Relaxed structures from a DFT study of an O vacancy near the interface of SiO2 on GaN(1-100)

They can include metastable forms and reference structures, such as a clean host or a free molecule. Learned potentials proposed many of the starting structures, and made any amorphous part.

A periodic cell (Ga80H4N80O69Si35, charge +2), relaxed in r2SCAN:
268
Lattice="12.7344 0 0 0 10.3688 0 -0.7418 0.9081 25.2844" pbc="T T T"
N 10.876 4.693 0.415
Ga 10.895 2.72 0.594
N 4.558 4.84 0.623
Ga 10.917 7.93 0.645
Ga 1.381 8.037 0.572
N 1.444 10.025 0.582
Ga 1.396 2.787 0.68
N 7.689 4.611 0.695
N 1.386 4.741 0.667
Ga 7.728 8.015 0.69
N 10.829 9.887 0.652
Ga 4.578 2.876 0.794
Ga 4.535 8.06 0.801
N 4.602 10.012 0.819
N 7.679 9.985 0.897
Ga 7.719 2.699 0.953
Ga 12.508 0.232 1.491
Ga 9.322 5.36 1.546
Ga 12.473 5.419 1.466
N 12.503 2.182 1.571
Ga 2.955 5.476 1.597
N 9.331 7.308 1.628
N 12.541 7.372 1.571
Ga 9.327 0.208 1.728
Ga 2.968 0.278 1.685
N 2.97 2.229 1.684
N 9.393 2.152 1.726
Ga 6.154 5.426 1.656
N 2.903 7.419 1.664
N 6.147 7.369 1.681
Ga 6.129 0.264 1.833
N 6.095 2.204 1.832
N 12.509 4.785 3.35
Ga 12.514 2.821 3.411
N 2.979 4.809 3.44
N 9.35 4.772 3.42
Ga 12.536 8.004 3.413
N 12.531 9.968 3.374
Ga 9.375 2.82 3.52
Ga 2.971 2.852 3.502
N 6.158 4.801 3.498
Ga 2.943 8.024 3.496
Ga 6.163 8 3.521
Ga 9.353 7.969 3.465
N 9.352 9.926 3.53
N 2.971 9.98 3.499
Ga 6.15 2.851 3.606
N 6.154 9.948 3.61
Ga 1.359 5.429 4.337
Ga 10.95 5.42 4.341
Ga 1.358 0.249 4.365
Ga 10.967 0.222 4.376
N 1.36 2.205 4.382
N 10.965 2.179 4.413
Ga 4.557 5.444 4.403
Ga 7.775 5.422 4.391
N 1.359 7.38 4.415
N 4.546 7.389 4.431
N 7.768 7.367 4.43
N 10.963 7.369 4.391
Ga 4.547 0.247 4.456
Ga 7.774 0.228 4.454
N 4.542 2.202 4.465
N 7.778 2.187 4.452
Ga 1.381 2.84 6.213
Ga 10.955 2.834 6.232
N 1.386 4.797 6.201
N 7.786 4.789 6.242
N 10.952 4.791 6.205
Ga 1.39 8.022 6.245
Ga 10.97 8.013 6.23
N 1.389 9.977 6.218
N 10.966 9.966 6.229
Ga 4.577 2.845 6.274
Ga 7.786 2.834 6.27
N 4.59 4.8 6.251
Ga 4.577 8.021 6.269
Ga 7.781 8.014 6.261
N 4.576 9.971 6.283
N 7.782 9.965 6.287
N 2.971 2.201 7.148
Ga -0.199 5.433 7.136
Ga 2.981 5.437 7.131
Ga -0.188 10.613 7.146
Ga 2.975 10.616 7.15
N -0.199 2.198 7.158
N 6.187 2.2 7.18
N 9.376 2.199 7.198
Ga 6.197 5.432 7.16
Ga 9.377 5.427 7.159
N -0.182 7.385 7.21
N 2.978 7.389 7.205
N 6.18 7.384 7.198
N 9.386 7.38 7.182
Ga 6.181 10.612 7.17
Ga 9.384 10.611 7.163
Ga 2.998 2.847 8.957
Ga 6.209 2.848 8.999
Ga 9.37 2.845 9.026
Ga -0.2 2.85 8.969
N -0.196 4.808 8.995
N 3.006 4.806 8.98
N 6.228 4.803 9.018
N 9.386 4.797 9.02
Ga -0.156 8.033 9.043
Ga 3.01 8.036 9.04
Ga 6.205 8.025 9.028
Ga 9.403 8.03 9.003
N -0.176 9.978 8.995
N 3.003 9.979 8.991
N 6.199 9.973 9.011
N 9.389 9.984 9.015
N 1.398 2.193 9.85
N 4.601 2.195 9.869
Ga 4.615 5.446 9.877
Ga 1.408 5.465 9.87
N 7.825 7.376 9.948
Ga 1.42 10.603 9.899
Ga 4.596 10.606 9.902
Ga 7.784 10.632 9.91
Ga 10.982 10.631 9.91
N 7.778 2.222 9.99
N 10.965 2.219 9.958
Ga 7.817 5.419 9.973
Ga 10.96 5.429 9.955
N 4.602 7.397 9.995
N 10.988 7.386 9.99
N 1.44 7.41 10.058
Ga 1.412 2.889 11.611
Ga 4.599 2.857 11.655
N 4.643 4.816 11.7
N 1.407 4.853 11.688
Ga 7.861 8.043 11.737
N 1.44 9.96 11.736
N 4.593 9.968 11.735
N 7.791 9.986 11.738
Ga 7.76 2.856 11.839
Ga 10.969 2.876 11.778
N 10.945 4.829 11.831
Ga 4.671 8.038 11.829
Ga 10.996 8.053 11.783
N 11.004 9.989 11.755
N 7.859 4.806 11.869
Ga 1.485 8.046 11.922
N 2.981 2.251 12.505
N -0.128 2.197 12.626
Ga 3.033 5.404 12.594
Ga 9.387 10.621 12.633
N 6.121 2.159 12.735
N 9.383 2.179 12.683
Ga -0.152 5.377 12.712
Ga 6.21 5.367 12.72
N 6.327 7.34 12.703
Ga -0.128 10.611 12.653
Ga 3.016 10.644 12.692
Ga 6.18 10.568 12.684
N 9.46 7.468 12.844
Ga 9.418 5.459 12.893
N -0.171 7.343 12.905
N 3.149 7.37 13.055
H 9.412 2.445 13.67
Si 2.91 2.886 14.14
O 2.928 4.475 14.12
Si 0.07 2.833 14.246
O 6.116 9.58 14.233
H 2.917 10.353 14.172
Si 5.773 2.809 14.35
O -0.102 4.424 14.255
O 6.086 4.383 14.274
Si 6.423 8.019 14.328
O -0.064 9.677 14.261
O 9.325 9.85 14.279
Si -0.339 8.132 14.428
Si 9.299 8.269 14.415
O 9.597 5.236 14.722
O 1.529 2.348 14.793
O 4.268 2.387 14.832
Si 3.641 7.496 14.762
O 5.217 7.159 15.025
O 7.889 7.718 15.024
O 11.654 2.081 15.093
O 10.788 8.031 15.324
O 6.577 1.964 15.44
O 3.469 8.88 15.598
O 2.853 6.373 15.72
O 0.247 7.442 15.807
O 8.455 3.394 16.186
Si 9.492 4.612 16.204
Si 11.447 2.43 16.657
Si 7.341 2.409 16.768
O 10.87 3.934 16.751
Si 11.793 7.951 16.839
Si 3.589 9.196 17.184
O 7.941 1.03 17.325
O 10.572 1.222 17.265
Si 2.982 6.324 17.279
O 0.15 2.449 17.391
O 9.045 5.622 17.402
O 2.277 10.072 17.514
O -0.289 9.214 17.578
O 4.96 9.744 17.827
O 11.052 7.076 17.911
O 3.478 7.669 17.903
O 6.535 3.11 17.979
Si 9.28 0.97 18.196
O 2.663 5.095 18.162
Si 0.986 9.745 18.461
Si 9.727 6.404 18.641
O 9.289 9.868 18.814
Si 0.346 2.244 18.981
O 4.263 3.26 19.038
O 8.643 7.463 19.173
O 9.262 2.166 19.293
O 0.524 11.037 19.279
Si 5.76 2.742 19.356
O 1.677 3 19.415
Si 2.905 3.983 19.408
Si 5.395 9.973 19.418
O 1.553 8.629 19.472
O 5.71 1.164 19.631
O 11.815 2.846 19.757
Si 8.424 8.926 19.818
O 6.802 9.217 19.806
O 10.294 5.605 19.932
O 4.037 9.574 20.25
Si 10.425 2.352 20.426
O 6.373 3.442 20.677
Si 2.696 8.705 20.658
O 2.979 4.689 20.826
O 3.24 7.221 20.853
O 10.683 0.883 20.989
O 8.072 5.382 21.181
O 5.369 5.788 21.173
O 9.207 9.079 21.248
O 9.93 3.484 21.449
Si 9.661 5.079 21.355
Si 6.608 4.797 21.542
Si 3.788 5.893 21.534
O 11.905 8.984 21.749
Si 10.537 9.871 21.818
O 1.87 9.199 21.928
O 10.316 5.737 22.703
Si 0.456 9.32 22.734
O 3.416 5.824 23.104
O 0.248 10.907 23.081
O 6.593 4.668 23.154
O 10.463 10.375 23.339
O 2.599 0.856 23.819
O 8.18 11.067 23.814
O 8.24 6.549 23.916
O 5.403 11.082 23.877
Si 9.845 6.442 24.109
O 5.597 6.821 24.106
O 0.524 8.46 24.094
Si 1.067 1.281 24.24
Si 9.712 1.035 24.3
Si 6.854 5.837 24.25
O 10.083 2.595 24.356
O 0.784 2.849 24.356
Si 4.008 6.638 24.37
O 10.398 7.909 24.358
Si 6.831 1.185 24.544
Si 3.994 1.293 24.488
O 4.024 2.891 24.529
O 3.447 8.12 24.505
H 7.053 8.709 24.469
O 6.925 2.759 24.664
H 0.68 5.983 24.983

A periodic cell (Ga80H4N80O69Si35, charge +1, net moment 1 μB), relaxed in r2SCAN:
268
Lattice="12.7344 0 0 0 10.3688 0 -0.7418 0.9081 25.2844" pbc="T T T"
N 10.877 4.694 0.411
Ga 10.896 2.723 0.593
N 4.558 4.839 0.615
Ga 10.92 7.929 0.636
Ga 1.383 8.036 0.578
N 10.834 9.887 0.646
N 1.448 10.025 0.586
Ga 1.397 2.787 0.677
N 7.693 4.609 0.69
N 1.386 4.741 0.664
Ga 7.73 8.016 0.687
Ga 4.58 2.878 0.791
Ga 4.537 8.057 0.795
N 4.606 10.01 0.819
Ga 7.721 2.699 0.948
N 7.683 9.986 0.896
Ga 12.511 0.232 1.489
Ga 9.322 5.361 1.54
Ga 12.473 5.42 1.463
N 12.504 2.183 1.57
Ga 6.155 5.426 1.645
Ga 2.958 5.476 1.591
N 9.333 7.309 1.624
N 12.54 7.373 1.572
Ga 9.332 0.208 1.723
Ga 2.972 0.278 1.684
N 2.972 2.229 1.682
N 9.395 2.153 1.724
N 2.906 7.418 1.666
N 6.149 7.37 1.679
Ga 6.132 0.265 1.831
N 6.097 2.205 1.829
N 12.508 4.787 3.347
Ga 12.513 2.823 3.409
N 2.978 4.811 3.436
N 9.349 4.775 3.416
Ga 12.535 8.006 3.413
N 12.531 9.97 3.372
Ga 9.373 2.822 3.518
Ga 2.971 2.853 3.499
N 6.156 4.803 3.491
Ga 2.944 8.025 3.497
Ga 6.162 8 3.518
Ga 9.353 7.97 3.462
N 9.352 9.928 3.527
N 2.971 9.982 3.498
Ga 6.149 2.853 3.602
N 6.152 9.949 3.608
Ga 1.358 5.431 4.336
Ga 10.949 5.421 4.34
Ga 10.966 0.224 4.375
Ga 1.358 0.251 4.365
N 1.36 2.207 4.379
N 7.777 2.19 4.449
N 10.964 2.182 4.41
Ga 4.556 5.445 4.401
Ga 7.773 5.424 4.388
N 1.358 7.382 4.413
N 4.546 7.391 4.43
N 7.767 7.369 4.426
N 10.961 7.371 4.389
Ga 4.547 0.249 4.456
Ga 7.773 0.23 4.452
N 4.541 2.204 4.462
Ga 1.378 2.842 6.213
Ga 10.952 2.836 6.231
N 1.383 4.799 6.197
N 4.585 4.803 6.247
N 7.78 4.792 6.237
N 10.95 4.793 6.201
Ga 1.388 8.024 6.247
Ga 10.969 8.015 6.231
N 1.387 9.98 6.215
N 10.964 9.969 6.225
Ga 4.573 2.848 6.273
Ga 7.781 2.837 6.269
Ga 4.573 8.023 6.271
Ga 7.776 8.016 6.261
N 4.572 9.973 6.28
N 7.777 9.967 6.282
N 2.968 2.204 7.146
Ga -0.202 5.436 7.138
Ga 2.977 5.44 7.135
Ga -0.19 10.615 7.147
N -0.202 2.201 7.154
N 6.182 2.203 7.177
N 9.371 2.202 7.191
Ga 6.191 5.435 7.162
Ga 9.373 5.429 7.157
N -0.185 7.388 7.209
N 2.975 7.392 7.206
N 6.177 7.387 7.197
N 9.383 7.382 7.176
Ga 2.972 10.618 7.154
Ga 6.176 10.613 7.173
Ga 9.38 10.614 7.159
Ga 2.992 2.849 8.96
Ga 6.2 2.85 9.001
Ga 9.363 2.848 9.023
Ga -0.203 2.853 8.97
N -0.2 4.811 8.992
N 2.998 4.808 8.978
N 6.217 4.806 9.014
N 9.378 4.8 9.013
Ga -0.155 8.035 9.05
Ga 6.196 8.026 9.036
Ga 9.398 8.032 9.001
N -0.18 9.981 8.99
N 2.998 9.981 8.99
N 6.191 9.975 9.008
N 9.382 9.986 9.004
Ga 3.004 8.037 9.051
N 1.393 2.195 9.847
N 4.594 2.196 9.869
N 10.958 2.222 9.946
Ga 4.605 5.45 9.887
Ga 1.403 5.47 9.88
N 7.821 7.378 9.939
Ga 1.416 10.603 9.906
Ga 4.589 10.605 9.912
Ga 7.777 10.633 9.907
Ga 10.974 10.633 9.904
N 7.771 2.224 9.982
Ga 7.808 5.421 9.971
Ga 10.954 5.432 9.954
N 4.596 7.4 10
N 10.982 7.388 9.981
N 1.435 7.415 10.065
Ga 1.408 2.896 11.613
Ga 4.585 2.858 11.663
N 4.627 4.816 11.702
N 1.398 4.858 11.692
Ga 7.856 8.044 11.736
N 1.433 9.957 11.733
N 4.583 9.966 11.739
N 7.786 9.988 11.726
N 10.991 9.989 11.737
Ga 7.746 2.857 11.838
Ga 10.96 2.881 11.77
N 10.936 4.832 11.822
Ga 10.993 8.051 11.781
N 7.845 4.805 11.854
Ga 4.651 8.032 11.857
Ga 1.495 8.041 11.956
N 2.969 2.246 12.504
N -0.139 2.199 12.604
Ga 3.024 5.422 12.622
Ga -0.141 10.615 12.636
Ga 9.38 10.619 12.628
N 6.113 2.153 12.729
N 9.374 2.179 12.669
Ga -0.162 5.384 12.72
Ga 6.196 5.375 12.719
N 6.328 7.341 12.689
Ga 3.005 10.639 12.707
Ga 6.173 10.562 12.686
N 9.454 7.465 12.835
Ga 9.401 5.458 12.882
N -0.188 7.351 12.906
N 3.149 7.372 13.071
H 9.412 2.45 13.654
Si 2.891 2.882 14.144
O 2.895 4.466 14.122
Si 0.044 2.821 14.234
O -0.14 4.409 14.248
O 6.144 9.574 14.225
O -0.117 9.698 14.239
H 2.892 10.332 14.183
Si 5.761 2.809 14.346
O 6.081 4.377 14.255
Si 6.419 8.006 14.328
O 9.317 9.848 14.267
Si -0.391 8.154 14.428
Si 9.302 8.266 14.417
O 9.536 5.16 14.693
O 1.502 2.332 14.776
O 4.257 2.378 14.817
Si 3.638 7.464 14.85
O 11.607 2.05 15.04
O 5.234 7.123 14.998
O 7.893 7.706 15.014
O 10.779 8.014 15.31
O 6.576 1.976 15.433
O 3.573 8.908 15.605
O 2.823 6.407 15.756
O 0.263 7.507 15.786
Si 9.449 4.611 16.205
O 8.324 3.487 16.324
Si 11.391 2.378 16.611
O 10.806 3.874 16.713
Si 7.244 2.424 16.817
Si 11.904 7.989 16.902
O 10.5 1.185 17.222
Si 3.638 9.15 17.217
O 7.877 1.048 17.346
O 0.102 2.398 17.311
O 9.138 5.702 17.368
Si 2.61 6.386 17.386
O 2.353 10.109 17.498
O -0.224 9.289 17.606
O 3.475 7.676 17.9
O 4.997 9.741 17.891
O 6.364 3.05 18.012
O 11.143 7.122 17.966
O 3.176 5.06 18.126
Si 9.227 0.961 18.19
Si 1.08 9.838 18.462
Si 9.81 6.416 18.647
O 9.247 9.862 18.813
Si 0.359 2.34 18.905
O 4.111 2.857 19.209
O 8.719 7.44 19.212
O 0.67 0.796 19.265
O 9.242 2.145 19.3
O 1.549 3.315 19.268
Si 2.987 3.989 19.335
Si 5.686 2.624 19.427
O 1.574 8.735 19.518
Si 5.441 9.91 19.472
O 11.781 2.851 19.674
O 5.883 1.065 19.751
Si 8.441 8.896 19.839
O 10.334 5.568 19.928
O 6.819 9.095 19.86
O 4.091 9.548 20.334
Si 10.437 2.333 20.395
O 6.291 3.456 20.684
Si 2.723 8.705 20.68
O 3.109 4.63 20.802
O 3.191 7.19 20.845
O 10.737 0.869 20.959
O 8.09 5.328 21.165
O 5.416 5.866 21.197
Si 9.68 5.045 21.34
O 9.241 9.079 21.259
O 9.965 3.452 21.448
Si 6.602 4.803 21.526
Si 3.814 5.885 21.501
O 11.931 8.971 21.762
Si 10.572 9.872 21.808
O 1.91 9.171 21.98
O 10.313 5.718 22.7
Si 0.483 9.301 22.744
O 6.601 4.671 23.147
O 3.439 5.818 23.084
O 0.26 10.889 23.091
O 10.478 10.393 23.326
O 2.604 0.859 23.825
O 8.186 11.063 23.815
O 8.242 6.556 23.915
O 5.408 11.078 23.879
Si 9.848 6.439 24.096
O 5.604 6.828 24.121
O 0.522 8.445 24.112
Si 1.072 1.277 24.241
Si 6.857 5.837 24.239
Si 9.719 1.037 24.292
O 10.083 2.599 24.358
O 0.782 2.844 24.357
Si 4.01 6.633 24.351
O 10.402 7.905 24.351
Si 6.837 1.183 24.541
Si 4.001 1.293 24.487
O 4.035 2.889 24.531
O 3.446 8.114 24.504
H 7.058 8.716 24.465
O 6.931 2.756 24.661
H 0.68 5.986 24.981

A periodic cell (Ga80H4N80O69Si35, charge +1, net moment 1 μB), relaxed in r2SCAN:
268
Lattice="12.7344 0 0 0 10.3688 0 -0.7418 0.9081 25.2844" pbc="T T T"
N 10.914 4.727 0.398
Ga 10.93 2.754 0.579
N 1.421 4.774 0.65
N 4.598 4.875 0.621
Ga 10.954 7.961 0.63
Ga 1.417 8.069 0.581
N 10.87 9.916 0.631
N 1.484 10.058 0.574
Ga 1.429 2.821 0.663
N 7.733 4.638 0.68
Ga 7.763 8.046 0.673
Ga 4.616 2.912 0.783
Ga 4.573 8.095 0.793
N 4.642 10.046 0.807
Ga 7.756 2.727 0.933
N 7.718 10.016 0.882
Ga 12.544 0.264 1.477
Ga 9.359 5.39 1.53
Ga 12.508 5.45 1.452
N 12.537 2.214 1.554
Ga 2.99 5.508 1.584
Ga 6.196 5.457 1.643
N 9.366 7.338 1.608
N 12.573 7.402 1.562
Ga 9.367 0.238 1.709
Ga 3.006 0.311 1.672
N 9.43 2.182 1.709
N 3.005 2.262 1.665
N 2.942 7.45 1.655
N 6.186 7.401 1.667
Ga 6.169 0.297 1.819
N 6.133 2.236 1.815
N 12.534 4.813 3.33
Ga 12.54 2.85 3.394
N 3 4.838 3.421
N 9.376 4.801 3.401
Ga 9.379 7.998 3.446
Ga 12.56 8.034 3.401
N 12.557 9.998 3.355
Ga 9.401 2.849 3.504
Ga 2.995 2.882 3.485
N 6.183 4.83 3.481
Ga 6.188 8.029 3.506
Ga 2.969 8.054 3.484
N 2.994 10.011 3.481
N 9.379 9.955 3.51
Ga 6.176 2.881 3.591
N 6.177 9.978 3.593
Ga 10.976 5.447 4.325
Ga 1.38 5.457 4.321
Ga 1.381 0.278 4.351
Ga 4.569 0.277 4.439
Ga 7.799 0.256 4.436
Ga 10.993 0.25 4.36
N 1.385 2.233 4.362
N 4.565 2.231 4.442
N 7.804 2.215 4.431
N 10.992 2.207 4.393
Ga 4.577 5.472 4.385
Ga 7.799 5.45 4.374
N 1.383 7.408 4.395
N 4.569 7.417 4.408
N 7.793 7.394 4.405
N 10.987 7.396 4.369
Ga 1.395 2.865 6.197
Ga 10.975 2.858 6.216
N 1.397 4.82 6.176
N 4.594 4.826 6.225
N 7.797 4.814 6.218
N 10.971 4.814 6.182
Ga 1.404 8.047 6.229
Ga 4.582 8.048 6.248
Ga 7.793 8.04 6.239
Ga 10.99 8.037 6.211
N 1.402 10.002 6.196
N 10.985 9.99 6.205
Ga 4.586 2.872 6.255
Ga 7.801 2.86 6.252
N 4.581 9.998 6.259
N 7.794 9.99 6.262
Ga -0.172 0.266 7.135
Ga 2.982 0.271 7.14
Ga 6.187 0.269 7.144
Ga 9.4 0.266 7.138
N -0.182 2.22 7.14
N 2.982 2.225 7.13
N 6.197 2.226 7.149
Ga 9.393 5.45 7.134
Ga -0.184 5.455 7.125
Ga 2.985 5.463 7.116
Ga 6.201 5.458 7.133
N 9.402 7.402 7.142
N 9.392 2.221 7.168
N -0.166 7.407 7.187
N 2.986 7.415 7.184
N 6.185 7.408 7.155
Ga 2.996 2.869 8.946
Ga -0.188 2.865 8.96
Ga 6.205 2.873 8.972
Ga 9.382 2.864 9.002
N -0.185 4.822 8.974
N 2.993 4.827 8.955
N 6.213 4.827 8.98
N 9.393 4.814 8.983
Ga -0.142 8.047 9.031
Ga 6.189 8.05 8.988
Ga 9.411 8.048 8.965
Ga 2.998 8.057 9.032
N -0.166 9.994 8.974
N 2.996 10.001 8.975
N 6.189 9.999 8.973
N 9.396 10.002 8.977
N 1.405 2.208 9.846
N 4.602 2.22 9.846
N 7.78 2.244 9.939
N 10.972 2.23 9.931
Ga 7.811 5.44 9.919
Ga 10.968 5.44 9.931
Ga 1.407 5.483 9.882
Ga 4.599 5.475 9.852
N 7.812 7.393 9.856
N 10.995 7.395 9.939
Ga 1.418 10.614 9.909
Ga 4.591 10.63 9.884
Ga 10.988 10.64 9.89
Ga 7.782 10.657 9.859
N 4.593 7.425 9.963
N 1.44 7.428 10.059
Ga 1.416 2.899 11.618
Ga 4.59 2.887 11.637
Ga 7.832 8.07 11.636
N 4.607 4.845 11.662
N 1.4 4.862 11.696
Ga 10.996 8.039 11.744
N 1.429 9.966 11.741
N 4.58 9.999 11.712
N 7.776 10.015 11.668
N 10.998 9.984 11.718
Ga 7.756 2.874 11.792
Ga 10.979 2.878 11.761
N 7.833 4.818 11.792
N 10.946 4.827 11.794
Ga 4.631 8.067 11.814
Ga 1.469 8.047 11.968
N 2.991 2.264 12.504
N -0.125 2.183 12.614
N 9.377 2.185 12.634
Ga 3.025 5.441 12.623
Ga 6.191 5.425 12.636
N 6.305 7.385 12.604
Ga 6.181 10.6 12.642
Ga 9.373 10.623 12.583
N 6.128 2.194 12.698
Ga -0.168 5.375 12.726
N 9.388 7.45 12.671
Ga -0.151 10.588 12.667
Ga 3.008 10.655 12.694
Ga 9.387 5.46 12.81
N -0.183 7.337 12.904
N 3.136 7.406 13.072
H 9.401 2.462 13.617
Si 2.933 2.901 14.145
O 2.906 4.487 14.131
Si 0.076 2.795 14.245
O 6.024 4.472 14.179
Si 6.434 8.041 14.24
O 6.168 9.614 14.181
O 9.267 9.816 14.193
H 2.919 10.334 14.172
Si 5.796 2.894 14.299
O -0.159 4.379 14.256
Si 9.28 8.223 14.261
O -0.156 9.646 14.264
Si 12.213 8.109 14.446
O 9.509 5.047 14.602
O 1.55 2.339 14.781
O 4.317 2.409 14.809
Si 3.657 7.532 14.825
O 5.252 7.184 14.929
O 7.886 7.662 14.897
O 10.684 7.811 14.994
O 11.704 1.955 15.076
O 6.735 2.209 15.385
O 3.64 8.959 15.645
O 2.979 6.451 15.833
O 0.207 7.507 15.838
Si 9.429 4.71 16.17
Si 11.423 2.299 16.626
O 7.998 4.108 16.58
O 10.515 3.609 16.65
Si 7.275 2.7 16.817
O 8.182 1.424 17.152
O 9.667 5.928 17.228
Si -0.355 8.046 17.218
Si 3.851 9.189 17.25
O 0.109 2.591 17.336
Si 3.81 6.238 17.261
O 10.738 1.052 17.393
O 0.184 9.453 17.613
O 2.7 10.277 17.63
O 3.642 7.724 17.948
O 5.234 9.723 17.931
O 6.25 2.97 18.02
Si 9.324 1.066 18.188
O 3.166 5.137 18.242
O 11.467 7.342 18.262
Si 1.405 10.045 18.549
Si 10.05 6.523 18.664
O 9.077 9.985 18.785
Si 0.409 2.494 18.921
O 8.884 7.504 19.151
O 0.881 0.988 19.279
O 9.323 2.224 19.32
O 4.083 2.816 19.304
O 1.541 3.514 19.314
Si 3.034 4.029 19.415
Si 5.675 2.596 19.478
Si 5.568 9.892 19.54
O 1.738 8.861 19.566
O 11.841 2.922 19.736
O 5.973 1.057 19.832
Si 8.508 8.915 19.842
O 10.432 5.598 19.937
O 6.889 9.028 19.978
Si 10.501 2.377 20.428
O 4.217 9.549 20.397
O 6.316 3.489 20.677
Si 2.848 8.727 20.751
O 10.815 0.892 20.936
O 3.206 4.623 20.89
O 3.249 7.194 20.867
O 8.15 5.353 21.126
O 5.484 5.911 21.21
O 9.363 9.089 21.223
Si 9.739 5.08 21.338
O 10.017 3.489 21.483
Si 6.664 4.832 21.515
Si 3.889 5.907 21.544
O 12.024 8.999 21.753
Si 10.665 9.901 21.799
O 2.01 9.181 22.038
O 10.358 5.768 22.692
Si 0.56 9.32 22.758
O 6.678 4.703 23.135
O 3.488 5.845 23.115
O 0.318 10.909 23.082
O 10.531 10.433 23.307
O 2.647 0.905 23.815
O 8.228 11.086 23.799
O 8.284 6.603 23.907
O 5.447 11.112 23.865
Si 9.889 6.481 24.091
O 5.65 6.855 24.115
O 0.567 8.462 24.12
Si 1.113 1.312 24.234
Si 6.907 5.871 24.232
Si 9.759 1.065 24.278
O 10.12 2.627 24.344
O 0.811 2.878 24.341
O 10.446 7.947 24.34
Si 4.06 6.671 24.369
Si 6.878 1.21 24.527
Si 4.044 1.332 24.479
O 4.082 2.928 24.521
O 3.499 8.154 24.5
H 7.086 8.753 24.45
O 6.975 2.784 24.646
H 0.715 6.023 24.969
